Compound & Case & Theory & Result \\
\hline
H-passivated Ge(111) & neutral P atom on Ge's site, 1.25 nm² simulation cell & r2SCAN+rVV10 & average P-host bond distance d_avg (surface atomic layer) 2.40 angstrom; average bond distance ⟨r⟩ to the surrounding host atoms for P in the second atomic plane 2.39 angstrom; mean P–host bond distance with P in the 3rd atomic layer 2.40 angstrom; mean length of the P atom's bonds to the host (in the fourth atomic layer) 2.42 Å; mean length of the P atom's bonds to the host (in the eighth atomic layer) 2.43 Å; mean length of the P atom's bonds to the host (in the top atomic layer, without that site's H) 2.39 Å \\
clean Si(001)-2x1 with its in-plane lattice constant changed by −1.5% & reaction P (adatom) + Si (top layer) → P (top layer) + Si (adatom) (incorporation of an adatom), 2.29 nm² simulation cell & r2SCAN+rVV10 & average P adatom–substrate bond length 2.27 angstrom; avg. P-host bond distance (top-layer site) 2.30 angstrom \\
clean GaAs(111)B-2×2 & neutral P atom on As's site, 1.66 nm² cell & r2SCAN+rVV10 & mean length of the P atom's bonds to the host (in an adatom's place) 2.36 Å; mean length of the P atom's bonds to the host (in the top atomic layer (a site that bears an adatom)) 2.40 Å; mean length of the P atom's bonds to the host (in the top atomic layer (a threefold site)) 2.33 Å; mean P–host bond distance with P in the 3rd atomic layer 2.35 angstrom; mean length of the P atom's bonds to the host (in the fifth atomic layer) 2.38 Å \\